| formula | symmetry | system | theory | result |
|---|---|---|---|---|
| HgPbO3 | R32 | under biaxial strain of -1% in the (0001) plane | PBE | strain energy 2.063 meV per atom; ⟨σ∥⟩ (tension positive) -1.998 GPa |
| hexagonal VSi2 | - | ε_[11-20] = -4.5%, uniaxial | PET-OMat-S (machine-learned potential) | strain energy 29.01 meV per atom; uniaxial stress (+ tensile, − compressive) -16.94 GPa |
| O3-KCrS2 | - | under biaxial strain of -2.4% in the (0001) plane | SevenNet-0 (machine-learned potential) | strain energy 8.341 meV per atom; ⟨σ∥⟩ (tension positive) -2.753 GPa |
| WMoS2Te2 | P-6m2 | +2.25% shear, axes [11-20] and [0001] | LDA | strain energy 0.740 meV per atom; τ_shear 0.509 GPa |
| HfZr3O8 | P-4m2 | -2.4% strain along [001], no Poisson relaxation | MACE-MPA-0 (machine-learned potential) | strain energy 6.360 meV per atom; uniaxial stress (+ tensile, − compressive) -7.629 GPa |
| BiSb | P2/m | +1.5% shear strain between [001] and [010] | MACE-MPA-0 (machine-learned potential) | strain energy 0.170 meV per atom; τ_shear 0.104 GPa |
| CuAu-ordered InGaSb2 | P-4m2 | +1.8% shear, axes [110] and [001] | CHGNet 0.3.0 (machine-learned potential) | strain energy -0.061 meV per atom; τ_shear -0.028 GPa |
| NaInBr4 | P3m1 | ε_[11-20] = -1%, uniaxial | PBE+D3(BJ) | strain energy 0.176 meV per atom; uniaxial stress (+ tensile, − compressive) -0.198 GPa |
| HfZrO4 | P-4m2 | -2% uniaxial strain along [100] | PBE | strain energy 3.083 meV per atom; uniaxial stress (+ tensile, − compressive) -4.322 GPa |
| M'-YTaO4 | - | under biaxial strain of -2.25% in the (001) plane | LDA | strain energy 12.27 meV per atom; ⟨σ∥⟩ (tension positive) -7.705 GPa |
| Fe7Co4Ni3 | P4mm | +0.75% shear, axes [110] and [001] | EAM (force field) | strain energy 0.238 meV per atom; τ_shear 0.885 GPa |
| InGaO3 | R3c | +1.6% strain along [11-20], no Poisson relaxation | PBEsol | strain energy 2.792 meV per atom; uniaxial stress (+ tensile, − compressive) 4.990 GPa |
| SiO2 | P3_121 | under biaxial strain of +3.6% in the (0001) plane | r2SCAN | strain energy 8.599 meV per atom; ⟨σ∥⟩ (tension positive) 2.805 GPa |
| cubic perovskite CsPbF3 | - | under biaxial strain of +1.5% in the (001) plane | PET-OMAD-S (machine-learned potential) | strain energy 2.950 meV per atom; ⟨σ∥⟩ (tension positive) 1.362 GPa |
| NaLiAs2Se4 | Cm | ε_[010] = +2%, uniaxial | PET-OMAD-S (machine-learned potential) | strain energy 2.177 meV per atom; uniaxial stress (+ tensile, − compressive) 1.548 GPa |
| GeSi3O8 | P2/m | under biaxial strain of +1% in the (001) plane | PET-OMat-S (machine-learned potential) | strain energy 2.735 meV per atom; ⟨σ∥⟩ (tension positive) 5.112 GPa |
| Ag2Cu3 | R-3m | +2.25% shear, axes [1-100] and [0001] | SevenNet-l3i5 (machine-learned potential) | strain energy 0.572 meV per atom; τ_shear 0.556 GPa |
| InAl2N3 | Cc | under biaxial strain of -1.5% in the (001) plane | SevenNet-l3i5 (machine-learned potential) | strain energy 6.118 meV per atom; ⟨σ∥⟩ (tension positive) -5.487 GPa |
| B20 CoSi | P213 | +3.6% biaxial strain in the (001) plane, other dimensions held | GFN1-xTB (tight binding) | strain energy 36.17 meV per atom; ⟨σ∥⟩ (tension positive) 12.49 GPa |
| ScVSi2 | Pmn21 | +2% biaxial strain in the (001) plane | LDA | strain energy 10.72 meV per atom; ⟨σ∥⟩ (tension positive) 5.638 GPa |
| Al2PAs | P3m1 | ε_[11-20] = +0.5%, uniaxial | LDA | strain energy 0.197 meV per atom; uniaxial stress (+ tensile, − compressive) 0.591 GPa |
| cadmoselite (CdSe) | - | ε_[0001] = +1%, uniaxial | Stillinger-Weber (force field) | strain energy 0.757 meV per atom; uniaxial stress (+ tensile, − compressive) 0.875 GPa |
| In4S5Se | C2 | under biaxial strain of +2.4% in the (010) plane | SevenNet-0+D3(BJ) (machine-learned potential) | strain energy 5.668 meV per atom; ⟨σ∥⟩ (tension positive) 1.595 GPa |
| WMoO6 | Amm2 | ε_[010] = +1.5%, uniaxial | r2SCAN | strain energy 0.939 meV per atom; uniaxial stress (+ tensile, − compressive) 1.653 GPa |